Calculated properties

Q: What does PBEsol give for Ca(Mg) (14-fold site) in tetragonal Ag4AlMg3 (I4/mmm) (on 1 of 15 sublattice sites)?
A: The DOS near E_F (about ±0.4 eV) is 0.258 states/eV per atom.